Simulation summary

RhBiSb (P2_1/c) | r2SCAN | magnetic moment: 0.0 Bohr magnetons per atom
Mg3BeFe4P16O48 (P2) | r²SCAN+U | magnetic moment: 0.0 Bohr magnetons per atom
Sc2Ti2N3 (C2/m) | r2SCAN | magnetic moment: 0.2 Bohr magnetons per atom
Lu3Os2Ga9 (Immm) | r2SCAN | magnetic moment: 0.0 Bohr magnetons per atom
CaZrGeO5 (P-1) | HSE06 | magnetic moment: 0.0 Bohr magnetons per atom
FeTi15S32 (Cm) | r²SCANh (remark: the magnetic order is undecided) | magnetic moment: 0.1 Bohr magnetons per atom
SrAcRh (Pnma) | r2SCAN | magnetic moment: 0.0 Bohr magnetons per atom
Li2MgPb (Fm-3m) | r²SCAN+rVV10 | magnetic moment: 0.0 Bohr magnetons per atom
Y6Te5S (C2/m) | r2SCAN | magnetic moment: 0.0 Bohr magnetons per atom
NaSrHg (P4/nmm) | r²SCAN+rVV10 | magnetic moment: 0.0 Bohr magnetons per atom
CaPd6BAs (F-43m) | r2SCAN | magnetic moment: 0.0 Bohr magnetons per atom
Sc11Ga20WO48 (F222) | r2SCAN (remark: the magnetic order is undecided) | magnetic moment: 0.0 Bohr magnetons per atom
BaCaZnS3 (Pnma) | HSE06 | magnetic moment: 0.0 Bohr magnetons per atom
TaNbAl6 (P4/mmm) | r2SCAN | magnetic moment: 0.0 Bohr magnetons per atom
TeSeO4 (Cc) | r²SCAN+rVV10 | magnetic moment: 0.0 Bohr magnetons per atom
Sn4Te3S (P2/c) | r²SCAN+rVV10 | magnetic moment: 0.0 Bohr magnetons per atom